First-principles data

[LDA + Landauer transport] Mo at the Σ5 (310)[001] symmetric tilt grain boundary in fcc Cu, substituting for Cu, 4.95 solute atoms per nm² (remark: the same calculation in r2SCAN missed its lab check on pure metals' clean boundaries; what a magnetic solute adds depends strongly on the functional; the functionals differ on the solute's moment; may not be converged; its magnetic state is unsure): specific resistance, ↑ spin channel only = 1.78 fΩ m², specific resistance of the spin-down channel = 1.78 fΩ m²
[LDA + Landauer transport] cobalt on the Al sublattice at the Σ3 (112)[11̄0] symmetric tilt grain boundary in RuAl with the CsCl structure, 1.15 at/nm² of solute (remark: the same calculation in r2SCAN missed its lab check on pure metals' clean boundaries; what a magnetic solute adds depends strongly on the functional; the functionals differ on the solute's moment; may not be converged; its magnetic state is unsure): specific resistance, ↑ spin channel only = 1.63 fΩ m², specific resistance of the spin-down channel = 1.63 fΩ m²
[PBEsol + Landauer transport] Co at the (101̄1)[12̄10] symmetric tilt grain boundary in hcp Ru, Ru-site substitution, solute areal density 1.52 nm⁻² (remark: the same calculation in r2SCAN missed its lab check on pure metals' clean boundaries; the functionals differ widely on the added resistance; what a magnetic solute adds depends strongly on the functional; the functionals differ on the solute's moment; may not be converged; its magnetic state is unsure): specific resistance, ↑ spin channel only = 0.607 fΩ m², specific resistance of the spin-down channel = 0.607 fΩ m²
[LDA + Landauer transport] Co at the Σ11 (113)[11̄0] STGB of Rh (fcc), Rh-site substitution, solute areal density 2.78 nm⁻² (remark: the same calculation in r2SCAN missed its lab check on pure metals' clean boundaries; what a magnetic solute adds depends strongly on the functional; may not be converged): specific resistance, ↑ spin channel only = 0.521 fΩ m², specific resistance of the spin-down channel = 0.454 fΩ m²